DFT results

| Compound | Space group | System | Functional | Result |
|---|---|---|---|---|
| O6ScY3 | Ia-3, no. 206 | - | r²SCAN | computed Eg (direct) 4.33 eV |
| Sb2Ti | I4/mcm, no. 140 | element: Sb | r²SCAN+rVV10, harmonic | min. optical phonon freq. at Γ (DFT-r2SCAN, neg. if imag.) 84 cm^-1; ω_max(Γ) (r2SCAN, no LO-TO splitting) 284 cm^-1; lowest wavenumber of the cell-doubling phonons calculated with r2SCAN (negative if imaginary) 71 cm^-1; frequency of the most unstable phonon mode from r2SCAN (negative, or 0 if all modes are stable) 0 cm^-1; highest phonon frequency calculated with r2SCAN 285 cm^-1; phonon DOS centroid (r2SCAN) 157 cm^-1 |